| formula | symmetry | case | functional | remark | net spin moment [μ_B/atom] |
|---|---|---|---|---|---|
| La2Ni17 | R-3m | - | DFT-r2SCAN | - | 0.43 |
| SrCaRu2O6 | P4/mmm | - | DFT-HSE06 | - | 0.44 |
| Cr2O3 (chromium sesquioxide) | Immm | parallel spins | DFT-r2SCAN | - | 1.20 |
| B19 TiAu martensite | - | uniaxial strain ε = -1.5% along [010] | LDA (VWN) | - | 0.19 |
| Ta4MoFe3 | I4/mmm | - | DFT-r2SCAN | - | 0.29 |
| RbCrSe2 | R-3m | up-up-down-down spin configuration | PBEsol+SOC | - | 0.00 |
| CoPtNi2Al4 | P4mm | - | DFT-r2SCAN | - | 0.07 |
| Ti4MoCu3 | P4/mmm | [100] axis strained by -2.4%, remaining dimensions unchanged | DFT-PBEsol | - | 0.21 |
| Sc3FeS6 | R-3 | ferromagnetic configuration | DFT-PBEsol | - | 0.10 |
| MnAg3 | Pm-3m | - | DFT-r2SCAN | not the ground state | 1.15 |
| Mn3Pt5 | P2/m | ε_biax = +1% in the (001) plane | DFT-PBEsol | - | 0.00 |
| Co7Ga | I4/mmm | - | HSEsol | - | 1.57 |
| Gd2B3C2 | Cmmm | uniaxial strain ε = -0.75% along [001] | HSEsol | - | 2.06 |
| UGa3 | Pm-3m | - | DFT-PBEsol | - | 0.00 |
| MnCo3Pd | Imm2 | ε_biax = -2.4% in the (010) plane | DFT-PBEsol | doubtful | 0.53 |
| Zr3Co3Zn2Hg | Amm2 | ordered, space group Amm2, 50% unlike pairs | DFT-PBEsol | - | 0.04 |